{"formula": "monoclinic Ba4SrAu2S7O", "sg": "Cm", "case": "(100) in-plane biaxial strain of +3%", "xc": "GGA-PBEsol", "remark": "without LO-TO splitting", "highest-frequency Γ mode without LO–TO splitting [cm-1]": 485}
{"formula": "rhombohedral ordered Cd0.5Zn0.5Te", "sg": "R3m", "xc": "LDA", "remark": "doubtful: it includes the strain energy of another functional's geometry", "heat of formation [eV per atom]": -0.33}
{"formula": "hexagonal ZrWN2", "sg": "P-6", "xc": "GGA-PBEsol", "mean atomic volume [Å³/atom]": 11.5}
{"formula": "cubic ScZrRhCu", "sg": "F-43m", "case": "(001) in-plane biaxial strain of +2.25%", "xc": "vdW-DF3-opt2", "computed band gap [eV]": 0.00}
{"formula": "B3PN2", "sg": "Cmcm", "xc": "r²SCAN", "remark": "doubtful: the cells may differ in a second way, such as a distortion that only some of them made, so their differences needn't come from the stated change", "reciprocal of the direction-averaged inverse hole effective mass [m0]": 0.320}
{"formula": "monoclinic Hg2At3Br", "sg": "Cm", "xc": "PET-MAD-S 1.6+D3(BJ) (machine-learned potential)", "mean atomic volume [Å³/atom]": 40.1}
{"formula": "tetragonal KCuCl2", "sg": "I-42d", "case": "(001) in-plane biaxial strain of +0.75%", "xc": "DD-RSH-CAM", "computed band gap [eV]": 5.27}
{"formula": "IrGe2", "sg": "P6/mmm", "xc": "GGA-PBEsol", "heat of formation [eV per atom]": 0.50}
{"formula": "BaMgSe2", "sg": "Cmcm", "xc": "optB88-vdW", "remark": "doubtful: it includes the strain energy of another functional's geometry", "heat of formation [eV per atom]": -1.73}
{"formula": "orthorhombic Ga4Al2Sb5As", "sg": "C222", "xc": "GGA-PBEsol", "remark": "doubtful: the cell and its end members may not have kept one structure", "ΔH_mix relative to Ga2AlSb3 (F222) and Ga2AlAs3 (F222) [meV/atom]": 14.20}
{"formula": "cubic BaIn2O4", "sg": "Fd-3m", "xc": "MACE-MPA-0 (machine-learned potential)", "vL (polycrystal) [km s⁻¹]": 4.732, "shear sound speed (polycrystalline) [km s⁻¹]": 2.095, "elastic-constant Debye temperature TD [K]": 274.0}
{"formula": "tetragonal AgGa5S4Se4", "sg": "P-42m", "xc": "PBEsol+D3", "remark": "doubtful: it includes the strain energy of another functional's geometry", "heat of formation [eV per atom]": -0.59}